Calculated properties

At the r2SCAN+D4 level, neutral O in an interstitial position in In$_4$Te$_3$ (tetraindium tritelluride) in R-3m (In-rich environment, 28 atoms per supercell) (remark: doubtful: it includes the strain energy of another functional's geometry) shows an energy of formation of -2.2 eV.

According to r2SCAN+rVV10, neutral Mo on the Ta site (site 2 of 2) in Mo1 S8 Ta2 Ti1 in Pmm2 (relative to the pure elements, supercell of 24 atoms) (remark: doubtful: it includes the strain energy of another functional's geometry) has an energy of formation of 0.6 eV.

At the PBEsol level, a neutral vacant Si site in rutile-type silicon(IV) oxide (O-rich environment, 48 atoms per supercell) shows an energy of formation of 6.0 eV.

At the PET-OMat-S (machine-learned potential) level, a neutral vacant Mo site (3-fold site) in Hf1 Mo1 N2 in P3 (relative to the pure elements, supercell of 36 atoms) shows an energy of formation of 2.0 eV.

At the PBE level, neutral C in an interstitial position in L12 MnNi$_3$ (Ni-rich environment, 32 atoms per supercell) shows an energy of formation of 0.3 eV.

At the PET-OMAD-S (machine-learned potential) level, a neutral vacant Zn site (site 3 of 3) in Se1 Te5 Zn6 in P31m (relative to the pure elements, supercell of 36 atoms) shows an energy of formation of 2.1 eV.

At the PET-MAD-S 1.6 (machine-learned potential) level, a neutral vacant Te site (next to 3 Cd and 1 Zn) in Cd1 Te2 Zn1 in R3m (relative to the pure elements, supercell of 28 atoms) shows an energy of formation of 2.3 eV.

According to PBEsol, a neutral vacant Nb site (site 1 of 2) in N2 Nb1 Ta1 in Pmm2 (relative to the pure elements, supercell of 24 atoms) has an energy of formation of 4.1 eV.

At the r2SCAN+rVV10 level, neutral Ge on the Si site in Ge3 N8 Si3 in R-3m (relative to the pure elements, supercell of 28 atoms) (remark: doubtful: it includes the strain energy of another functional's geometry) shows an energy of formation of 2.6 eV.

According to SevenNet-0 (machine-learned potential), neutral S on the Te site in S2 Se1 Te1 Zr2 in P3m1 (relative to the pure elements, supercell of 24 atoms) (remark: doubtful: it includes the strain energy of another functional's geometry) has an energy of formation of -0.9 eV.

At the r2SCAN level, a neutral N vacancy (next to 2 Sn and 4 Ti) in Ti5SnN6 in C2/m (24-atom cell, from the pure elements) shows an energy of formation of 1.7 eV.

According to PET-OMat-S (machine-learned potential), a neutral Al self-interstitial in Al12 Nb1 in Im-3 (Al-rich environment, 26 atoms per supercell) has an energy of formation of 1.4 eV.

At the PET-OMat-S (machine-learned potential) level, a neutral vacant N site (site 3 of 5) in Ga3 In2 N5 in Cm (relative to the pure elements, supercell of 30 atoms) shows an energy of formation of 0.6 eV.

According to rSCAN, neutral Al on the As site (next to 3 Al and 1 Ga) in Al3 As3 Ga1 P1 in R3m (relative to the pure elements, supercell of 32 atoms) (remark: doubtful: it includes the strain energy of another functional's geometry) has an energy of formation of 3.4 eV.

At the SevenNet-0 (machine-learned potential) level, a neutral Ba vacancy in cubic BaZrO3 in Pm-3m (40-atom cell, from the pure elements) shows an energy of formation of 7.6 eV.

According to SevenNet-0 (machine-learned potential), a neutral Cs vacancy in Cs2SnI6 in Fm-3m (36-atom cell, from the pure elements) has an energy of formation of 3.4 eV.

At the PBEsol level, a neutral vacant Al site in Al1 B2 P3 in P3m1 (relative to the pure elements, supercell of 24 atoms) shows an energy of formation of 1.3 eV.

According to optB88-vdW, a neutral vacant N site in Mo1 N2 W1 in P6$_3$/mmc (relative to the pure elements, supercell of 32 atoms) (remark: doubtful: it includes the strain energy of another functional's geometry) has an energy of formation of 1.3 eV.

According to MS2, a neutral vacant C site in C1 Ge1 Si1 Sn1 in P6$_3$mc (relative to the pure elements, supercell of 32 atoms) (remark: doubtful: it includes the strain energy of another functional's geometry) has an energy of formation of 0.1 eV.

At the LAK level, a neutral Al interstitial in Al4P3Sb in Cm (32-atom cell, from the pure elements) (remark: doubtful: it includes the strain energy of another functional's geometry) shows an energy of formation of 4.1 eV.

According to PBEsol, a neutral vacant Mo site in double perovskite Ba$_2$ZnMoO$_6$ (relative to the pure elements, supercell of 40 atoms) has an energy of formation of 15.6 eV.

At the BLYP level, neutral Cu on the Ru site in Al4 Cu1 Ru1 in R-3m (relative to the pure elements, supercell of 24 atoms) (remark: doubtful: it includes the strain energy of another functional's geometry) shows an energy of formation of 0.6 eV.

At the PBE level, a neutral Ge vacancy in Sn2CGe in R3m (28-atom cell, from the pure elements) shows an energy of formation of -0.5 eV.

At the PBEsol level, a neutral vacant In site in In2 Ru1 in Fddd (In-rich environment, 24 atoms per supercell) shows an energy of formation of 1.5 eV.